Relaxed structures from a DFT study of Sc on Hf's site next to a vacancy of O in HfZrO4 (Pc)

They can include metastable forms and reference structures, such as a clean host or a free molecule. Learned potentials proposed many of the starting structures, and made any amorphous part.

A periodic cell (Hf23O95ScZr24, charge -1), relaxed in DD-r2SCAN (20.5% exact exchange):
143
Lattice="-5.2573 -10.0683 5.0593 -5.2122 5.0342 -10.1186 5.2723 -5.0342 -10.1186" pbc="T T T"
Zr -0.117 -1.199 -17.68
O -1.355 0.197 -16.426
O -3.271 -2.892 -15.851
O -0.706 -2.208 -15.934
Hf -2.417 -6.183 -15.226
Hf -2.387 -1.191 -15.178
Sc 0.269 -3.81 -15.114
O -1.203 -4.844 -14.007
O -3.815 -5.227 -13.921
O -3.789 -0.191 -13.919
O -1.163 0.182 -13.917
O -4.521 -7.907 -13.36
O -4.519 -2.873 -13.363
O -1.89 -7.192 -13.349
O 0.747 -2.861 -13.282
O -1.892 -2.153 -13.349
Zr -0.133 -6.182 -12.697
Zr -2.739 -3.866 -12.68
Zr -2.738 -8.876 -12.644
Zr -5.359 -6.208 -12.645
Zr 2.496 -3.857 -12.635
Zr -0.117 -1.18 -12.63
Zr -2.743 1.17 -12.649
O -3.996 -10.243 -11.371
O -1.367 -9.876 -11.374
O -3.98 -5.219 -11.379
O 1.252 -5.228 -11.372
O -1.357 -4.834 -11.412
O 3.883 -4.848 -11.369
O -3.988 -0.188 -11.378
O -1.369 0.193 -11.368
O -3.305 -7.883 -10.816
O -5.923 -7.21 -10.82
O -0.676 -7.202 -10.825
O -3.298 -2.857 -10.824
O 1.955 -2.868 -10.785
O -5.92 -2.18 -10.827
O -0.674 -2.167 -10.798
O -3.309 2.179 -10.835
Hf -2.42 -11.235 -10.118
Hf -5.041 -8.898 -10.114
Hf 0.204 -8.884 -10.108
Hf -2.408 -6.199 -10.133
Hf 2.826 -6.207 -10.11
Hf -5.033 -3.86 -10.107
Hf 0.207 -3.866 -10.122
Hf -2.422 -1.169 -10.109
Hf -5.033 1.169 -10.108
O -3.798 -10.252 -8.853
O -1.176 -9.875 -8.853
O -3.799 -5.236 -8.861
O 1.436 -5.223 -8.857
O -6.421 -4.867 -8.861
O -1.184 -4.845 -8.872
O -3.802 -0.18 -8.865
O 4.06 -4.848 -8.85
O -6.416 0.213 -8.777
O -1.178 0.184 -8.849
O -1.9 -12.228 -8.303
O -4.534 -7.914 -8.293
O 0.698 -7.921 -8.28
O -7.152 -7.202 -8.306
O -1.915 -7.191 -8.307
O 3.326 -7.196 -8.312
O -4.543 -2.904 -8.288
O 0.704 -2.882 -8.291
O -7.143 -2.198 -8.34
O -1.92 -2.158 -8.294
O -4.515 2.184 -8.339
Zr -0.135 -11.247 -7.588
Zr -2.754 -8.887 -7.584
Zr 2.524 -8.929 -7.566
Zr -5.376 -6.215 -7.583
Zr -0.133 -6.219 -7.592
Zr -8 -3.859 -7.587
Zr -2.767 -3.857 -7.587
Zr 2.486 -3.86 -7.585
Zr -0.144 -1.184 -7.578
Zr -2.782 1.186 -7.562
Zr -5.384 -1.166 -7.534
O -3.996 -10.255 -6.307
O 1.243 -10.259 -6.313
O -1.378 -9.88 -6.315
O -9.246 -5.236 -6.317
O -4.003 -5.222 -6.311
O 1.243 -5.235 -6.316
O -6.621 -4.842 -6.313
O -1.383 -4.846 -6.316
O -4.032 -0.17 -6.316
O -1.39 0.189 -6.309
O -0.694 -12.245 -5.759
O -3.318 -7.887 -5.761
O -5.94 -7.214 -5.765
O -0.696 -7.21 -5.762
O -8.566 -2.869 -5.779
O 1.918 -2.857 -5.765
O -3.33 -2.848 -5.768
O -0.707 -2.179 -5.759
O -3.299 2.219 -5.793
O -5.948 -2.152 -5.738
Hf 0.192 -13.94 -5.053
Hf -2.43 -11.239 -5.05
Hf 0.186 -8.9 -5.06
Hf -2.433 -6.201 -5.054
Hf -5.057 -3.857 -5.051
Hf 0.186 -3.867 -5.06
Hf -2.461 -1.154 -5.055
Hf -5.06 -8.9 -5.049
Hf -7.679 -6.207 -5.05
O -3.819 -10.258 -3.794
O -1.205 -9.875 -3.797
O -9.049 -5.209 -3.8
O -3.815 -5.214 -3.796
O -6.432 -4.846 -3.797
O -1.196 -4.845 -3.788
O -3.807 -0.193 -3.775
O -1.196 0.187 -3.797
O 0.697 -2.876 -3.251
O -1.928 -12.223 -3.232
O -4.541 -7.904 -3.246
O -7.157 -7.198 -3.249
O -1.926 -7.191 -3.241
O -4.54 -2.868 -3.244
O -1.926 -2.164 -3.245
Zr -2.773 -8.891 -2.526
Zr -5.393 -6.21 -2.52
Zr -0.148 -6.214 -2.522
Zr -2.773 -3.85 -2.512
Zr -0.154 -1.184 -2.527
O -4.021 -10.253 -1.256
O -1.397 -9.878 -1.255
O -4.02 -5.217 -1.253
O -1.396 -4.849 -1.225
O -3.336 -7.884 -0.712
O -5.941 -7.206 -0.702
O -3.332 -2.858 -0.695
O -0.719 -2.189 -0.717
Hf -2.446 -11.24 0.002
Hf -5.077 -8.899 0.004
Hf -2.449 -6.219 0.016
O -3.833 -10.258 1.258
O -3.824 -5.229 1.265
O -4.561 -7.91 1.81

A periodic cell (Hf23O95ScZr24, charge +1), relaxed in r2SCAN:
143
Lattice="-5.2808 -10.1022 5.078 -5.2348 5.0511 -10.1561 5.2962 -5.0511 -10.1561" pbc="T T T"
Zr -0.025 -1.098 -17.933
O -1.312 -4.799 -16.48
O -1.343 -0.157 -16.466
O -3.195 -2.829 -15.966
Hf -2.379 -6.194 -15.236
Sc 0.325 -4.079 -15.104
Hf -2.599 -1.107 -15.124
O -3.783 -5.229 -13.966
O -1.21 0.198 -13.962
O -1.163 -4.914 -13.92
O -3.852 -0.145 -13.907
O -1.816 -2.229 -13.561
O -4.472 -2.83 -13.465
O -4.528 -7.932 -13.434
O -1.902 -7.235 -13.418
O 0.755 -2.89 -13.375
Zr -2.737 -8.901 -12.681
Zr -0.119 -6.255 -12.654
Zr -5.383 -6.247 -12.697
Zr -2.722 -3.889 -12.697
Zr 2.512 -3.854 -12.664
Zr -0.113 -1.202 -12.686
Zr -2.751 1.229 -12.651
O -4.046 -10.285 -11.44
O -1.397 -9.933 -11.408
O -4.011 -5.25 -11.412
O 1.252 -5.24 -11.371
O -1.38 -4.871 -11.385
O 3.888 -4.861 -11.397
O -4.02 -0.187 -11.392
O -1.384 0.173 -11.409
O -3.332 -7.918 -10.855
O -6.003 -7.344 -10.927
O -0.705 -7.262 -10.853
O -3.322 -2.847 -10.902
O -5.971 -2.212 -10.873
O -0.7 -2.205 -10.877
O -3.327 2.204 -10.86
O 1.95 -2.855 -10.839
Hf -2.456 -11.305 -10.163
Hf -5.047 -3.877 -10.152
Hf -5.073 1.174 -10.153
Hf -5.064 -8.952 -10.136
Hf 0.2 -8.94 -10.147
Hf -2.431 -6.233 -10.138
Hf 2.83 -6.227 -10.139
Hf 0.209 -3.872 -10.13
Hf -2.437 -1.168 -10.142
O -3.835 -10.31 -8.896
O -1.195 -9.912 -8.891
O -3.807 -5.234 -8.884
O -6.434 -4.868 -8.899
O -1.169 -4.868 -8.871
O 4.095 -4.806 -8.892
O -3.813 -0.162 -8.874
O -6.446 0.184 -8.889
O -1.182 0.189 -8.888
O 1.478 -5.24 -8.841
O -1.915 -12.275 -8.356
O -4.554 -7.939 -8.355
O -4.563 2.182 -8.354
O 0.731 -7.931 -8.337
O -7.18 -7.202 -8.332
O -1.919 -7.219 -8.317
O 3.41 -7.216 -8.309
O -4.537 -2.866 -8.346
O 0.741 -2.889 -8.307
O -7.174 -2.16 -8.332
O -1.905 -2.176 -8.343
Zr -0.131 -11.271 -7.624
Zr -2.767 -8.928 -7.614
Zr 2.523 -8.922 -7.631
Zr -5.386 -6.227 -7.614
Zr -0.134 -6.239 -7.602
Zr -8.025 -3.859 -7.62
Zr -2.763 -3.867 -7.6
Zr 2.503 -3.864 -7.571
Zr -5.382 -1.162 -7.596
Zr -0.136 -1.167 -7.625
Zr -2.798 1.195 -7.579
O -4.021 -10.294 -6.336
O 1.266 -10.264 -6.339
O -1.381 -9.903 -6.337
O -9.278 -5.221 -6.342
O -4.028 -5.246 -6.331
O 1.188 -5.209 -6.293
O -6.643 -4.852 -6.341
O -1.408 -4.868 -6.318
O -3.947 -0.256 -6.321
O -1.381 0.207 -6.327
O -0.706 -12.274 -5.806
O -3.334 -7.915 -5.791
O -5.973 -7.254 -5.801
O -0.672 -7.241 -5.773
O -3.319 -2.889 -5.76
O -8.591 -2.831 -5.8
O -5.953 -2.172 -5.78
O -0.699 -2.178 -5.8
O -3.554 2.274 -5.836
O 1.948 -2.904 -5.746
Hf 0.207 -13.932 -5.114
Hf -2.441 -11.267 -5.074
Hf -5.076 -8.933 -5.074
Hf 0.21 -8.929 -5.076
Hf -7.683 -6.22 -5.091
Hf -2.448 -6.233 -5.071
Hf -5.072 -3.875 -5.07
Hf 0.137 -3.845 -5.05
Hf -2.43 -1.184 -5.075
O -3.824 -10.29 -3.81
O -1.17 -9.908 -3.815
O -3.834 -5.256 -3.808
O -9.085 -5.22 -3.843
O -6.461 -4.87 -3.812
O -1.21 -4.872 -3.793
O -3.807 -0.236 -3.763
O -1.198 0.186 -3.802
O -1.941 -12.27 -3.259
O -4.568 -7.942 -3.259
O -7.215 -7.219 -3.267
O -1.927 -7.237 -3.257
O -1.92 -2.189 -3.253
O -4.576 -2.902 -3.242
O 0.696 -2.859 -3.246
Zr -2.782 -8.926 -2.526
Zr -5.428 -6.245 -2.535
Zr -0.174 -6.244 -2.507
Zr -2.794 -3.874 -2.533
Zr -0.154 -1.168 -2.52
O -4.033 -10.312 -1.253
O -1.401 -9.943 -1.254
O -4.058 -5.249 -1.25
O -1.421 -4.867 -1.243
O -3.37 -7.914 -0.713
O -6.048 -7.28 -0.722
O -3.353 -2.858 -0.696
O -0.714 -2.17 -0.68
Hf -2.463 -11.279 0.006
Hf -5.095 -8.94 0.005
Hf -2.468 -6.234 0.011
O -3.839 -10.286 1.263
O -3.851 -5.247 1.266
O -4.583 -7.929 1.816

A periodic cell (Hf23O95ScZr24, net moment 1 μB), relaxed in r2SCAN:
143
Lattice="-5.2808 -10.1022 5.078 -5.2348 5.0511 -10.1561 5.2962 -5.0511 -10.1561" pbc="T T T"
Zr -0.071 -1.147 -17.847
O -1.344 -4.852 -16.497
O -1.368 0.042 -16.489
O -3.229 -2.849 -15.936
Hf -2.392 -6.205 -15.235
Sc 0.273 -3.976 -15.171
Hf -2.501 -1.132 -15.178
O -3.801 -5.243 -13.967
O -1.185 0.199 -13.968
O -1.182 -4.885 -13.944
O -3.818 -0.173 -13.947
O -1.883 -2.182 -13.459
O -4.538 -7.938 -13.419
O -1.905 -7.231 -13.415
O -4.514 -2.867 -13.433
O 0.743 -2.883 -13.379
Zr -2.745 -8.913 -12.685
Zr -5.383 -6.239 -12.696
Zr -0.123 -6.23 -12.688
Zr -2.736 -3.884 -12.7
Zr 2.5 -3.863 -12.689
Zr -0.115 -1.199 -12.7
Zr -2.75 1.205 -12.674
O -4.038 -10.288 -11.418
O -1.392 -9.926 -11.409
O -4.008 -5.246 -11.412
O 1.254 -5.241 -11.394
O -1.375 -4.864 -11.399
O 3.889 -4.859 -11.411
O -4.012 -0.189 -11.411
O -1.379 0.186 -11.413
O -3.326 -7.915 -10.857
O -5.975 -7.286 -10.89
O -0.694 -7.249 -10.857
O -3.319 -2.857 -10.874
O -5.96 -2.199 -10.869
O -0.69 -2.193 -10.863
O -3.323 2.197 -10.866
O 1.952 -2.864 -10.843
Hf -2.446 -11.298 -10.16
Hf 2.834 -6.219 -10.152
Hf -5.052 -3.874 -10.151
Hf -2.43 -1.171 -10.152
Hf -5.066 1.172 -10.159
Hf -5.063 -8.939 -10.147
Hf 0.203 -8.93 -10.147
Hf -2.426 -6.229 -10.148
Hf 0.207 -3.872 -10.144
O -3.82 -10.295 -8.893
O -1.183 -9.909 -8.886
O -3.81 -5.239 -8.886
O 1.461 -5.24 -8.868
O -6.44 -4.866 -8.894
O -1.177 -4.863 -8.881
O 4.085 -4.83 -8.897
O -3.816 -0.179 -8.892
O -6.446 0.191 -8.893
O -1.181 0.187 -8.891
O -4.566 2.165 -8.352
O -1.916 -12.271 -8.345
O -4.554 -7.937 -8.343
O 0.722 -7.933 -8.328
O -7.185 -7.209 -8.333
O -1.921 -7.217 -8.326
O 3.369 -7.203 -8.316
O -4.549 -2.879 -8.334
O 0.72 -2.888 -8.32
O -7.18 -2.166 -8.338
O -1.917 -2.168 -8.336
Zr -0.13 -11.276 -7.619
Zr -2.766 -8.926 -7.614
Zr 2.526 -8.918 -7.614
Zr -5.393 -6.23 -7.614
Zr -0.135 -6.235 -7.611
Zr -8.028 -3.861 -7.614
Zr -2.768 -3.866 -7.606
Zr 2.502 -3.87 -7.596
Zr -5.388 -1.163 -7.598
Zr -0.138 -1.174 -7.62
Zr -2.794 1.188 -7.592
O -4.021 -10.294 -6.337
O 1.25 -10.271 -6.336
O -1.387 -9.909 -6.335
O -9.285 -5.233 -6.337
O -4.026 -5.246 -6.331
O 1.213 -5.226 -6.316
O -6.651 -4.86 -6.337
O -1.4 -4.866 -6.328
O -3.971 -0.239 -6.338
O -1.381 0.204 -6.332
O -0.701 -12.28 -5.79
O -3.332 -7.915 -5.786
O -5.969 -7.248 -5.792
O -0.682 -7.241 -5.777
O -3.323 -2.883 -5.765
O 1.94 -2.882 -5.765
O -8.597 -2.846 -5.793
O -5.961 -2.189 -5.78
O -0.704 -2.182 -5.792
O -3.433 2.239 -5.83
Hf 0.197 -13.958 -5.095
Hf -2.443 -11.274 -5.077
Hf -5.078 -8.934 -5.078
Hf 0.199 -8.931 -5.075
Hf -7.697 -6.225 -5.081
Hf -2.445 -6.228 -5.074
Hf -5.073 -3.876 -5.071
Hf 0.162 -3.858 -5.068
Hf -2.449 -1.168 -5.081
O -3.827 -10.292 -3.811
O -1.187 -9.908 -3.815
O -9.088 -5.235 -3.821
O -3.828 -5.25 -3.807
O -6.459 -4.868 -3.81
O -1.199 -4.867 -3.804
O -3.826 -0.213 -3.79
O -1.201 0.188 -3.811
O -1.941 -12.265 -3.253
O -4.569 -7.94 -3.258
O -7.206 -7.221 -3.264
O -1.933 -7.226 -3.257
O 0.694 -2.876 -3.253
O -1.932 -2.175 -3.253
O -4.574 -2.893 -3.246
Zr -2.783 -8.923 -2.532
Zr -5.423 -6.241 -2.533
Zr -0.162 -6.242 -2.523
Zr -2.79 -3.867 -2.533
Zr -0.156 -1.174 -2.531
O -4.033 -10.302 -1.255
O -1.402 -9.925 -1.256
O -4.051 -5.241 -1.251
O -1.414 -4.866 -1.253
O -3.359 -7.912 -0.712
O -6.008 -7.256 -0.71
O -3.348 -2.86 -0.695
O -0.719 -2.18 -0.696
Hf -2.46 -11.276 0.002
Hf -5.094 -8.934 0.002
Hf -2.464 -6.228 0.008
O -3.842 -10.289 1.265
O -3.843 -5.243 1.27
O -4.584 -7.933 1.819

A periodic cell (Hf23O95ScZr24, charge -1), relaxed in r2SCAN:
143
Lattice="-5.2808 -10.1022 5.078 -5.2348 5.0511 -10.1561 5.2962 -5.0511 -10.1561" pbc="T T T"
Zr -0.117 -1.203 -17.749
O -1.364 0.2 -16.484
O -0.709 -2.219 -15.994
O -3.283 -2.901 -15.906
Hf -2.427 -6.206 -15.284
Sc 0.272 -3.823 -15.176
Hf -2.396 -1.194 -15.237
O -1.206 -4.859 -14.064
O -3.828 -5.249 -13.972
O -3.8 -0.195 -13.97
O -1.163 0.184 -13.968
O -4.544 -7.936 -13.41
O -1.902 -7.214 -13.398
O -4.543 -2.885 -13.413
O -1.902 -2.158 -13.4
O 0.747 -2.874 -13.329
Zr -2.75 -8.907 -12.693
Zr -5.381 -6.229 -12.695
Zr -0.133 -6.201 -12.749
Zr -2.75 -3.88 -12.731
Zr 2.508 -3.87 -12.685
Zr -0.115 -1.183 -12.679
Zr -2.753 1.174 -12.698
O -1.365 -4.85 -11.453
O -4.017 -10.277 -11.41
O -1.376 -9.908 -11.413
O -3.999 -5.237 -11.418
O 1.255 -5.247 -11.412
O 3.898 -4.863 -11.409
O -4.008 -0.189 -11.416
O -1.377 0.194 -11.407
O -3.32 -7.907 -10.853
O -5.949 -7.237 -10.858
O -0.679 -7.229 -10.862
O -3.312 -2.864 -10.862
O -5.946 -2.19 -10.862
O -3.324 2.189 -10.872
O 1.965 -2.876 -10.822
O -0.677 -2.177 -10.835
Hf -2.429 -11.272 -10.158
Hf -5.062 -8.928 -10.154
Hf -2.416 -6.22 -10.174
Hf 2.84 -6.227 -10.151
Hf 0.21 -3.879 -10.163
Hf 0.206 -8.913 -10.148
Hf -5.053 -3.874 -10.148
Hf -2.431 -1.174 -10.149
Hf -5.054 1.173 -10.147
O -3.81 -10.29 -8.886
O -1.176 -9.906 -8.885
O -3.811 -5.257 -8.894
O 1.446 -5.243 -8.89
O -6.445 -4.881 -8.894
O -1.185 -4.859 -8.906
O 4.083 -4.861 -8.883
O -3.813 -0.183 -8.898
O -1.177 0.187 -8.882
O -6.439 0.219 -8.802
O -7.18 -2.2 -8.367
O -4.539 2.189 -8.369
O -1.911 -12.266 -8.335
O 0.698 -7.95 -8.309
O -4.558 -7.944 -8.323
O -7.187 -7.224 -8.337
O -1.926 -7.213 -8.339
O 3.337 -7.215 -8.344
O -4.568 -2.918 -8.319
O 0.703 -2.894 -8.322
O -1.933 -2.163 -8.325
Zr -0.134 -11.284 -7.619
Zr 2.535 -8.956 -7.599
Zr -2.764 -8.917 -7.615
Zr -5.398 -6.236 -7.613
Zr -0.132 -6.239 -7.623
Zr -8.034 -3.873 -7.618
Zr -2.778 -3.871 -7.619
Zr 2.498 -3.873 -7.616
Zr -5.402 -1.171 -7.565
Zr -0.143 -1.188 -7.608
Zr -2.792 1.19 -7.594
O -4.016 -10.29 -6.327
O 1.251 -10.297 -6.334
O -1.384 -9.912 -6.336
O -9.29 -5.255 -6.337
O 1.246 -5.255 -6.336
O -4.023 -5.24 -6.331
O -6.653 -4.857 -6.333
O -1.392 -4.862 -6.336
O -4.053 -0.17 -6.337
O -1.399 0.19 -6.329
O -0.696 -12.288 -5.779
O -3.332 -7.911 -5.78
O -5.967 -7.241 -5.784
O -0.699 -7.237 -5.78
O -8.603 -2.878 -5.797
O -3.346 -2.854 -5.789
O 1.926 -2.863 -5.785
O -5.975 -2.161 -5.756
O -0.71 -2.189 -5.777
O -3.313 2.23 -5.815
Hf 0.194 -13.987 -5.075
Hf -2.439 -11.277 -5.072
Hf -5.08 -8.93 -5.07
Hf 0.19 -8.931 -5.082
Hf -7.711 -6.228 -5.072
Hf -2.442 -6.223 -5.074
Hf -5.077 -3.87 -5.072
Hf 0.189 -3.88 -5.081
Hf -2.47 -1.158 -5.076
O -3.831 -10.295 -3.807
O -1.206 -9.906 -3.811
O -9.084 -5.229 -3.814
O -3.827 -5.233 -3.81
O -6.456 -4.859 -3.811
O -1.196 -4.859 -3.8
O -3.819 -0.197 -3.79
O -1.197 0.19 -3.811
O -4.565 -7.933 -3.259
O -7.192 -7.219 -3.262
O -1.938 -7.213 -3.252
O -4.564 -2.88 -3.256
O 0.697 -2.888 -3.264
O -1.939 -2.169 -3.258
O -1.94 -12.262 -3.245
Zr -2.784 -8.922 -2.538
Zr -5.416 -6.23 -2.533
Zr -0.147 -6.235 -2.533
Zr -2.784 -3.863 -2.523
Zr -0.154 -1.188 -2.539
O -4.042 -10.287 -1.257
O -1.406 -9.911 -1.257
O -4.042 -5.234 -1.254
O -1.406 -4.864 -1.223
O -3.351 -7.908 -0.712
O -5.968 -7.233 -0.703
O -3.347 -2.865 -0.695
O -0.722 -2.199 -0.718
Hf -2.456 -11.278 0
Hf -5.099 -8.929 0.001
Hf -2.459 -6.241 0.015
O -3.846 -10.295 1.263
O -3.837 -5.248 1.269
O -4.585 -7.939 1.817
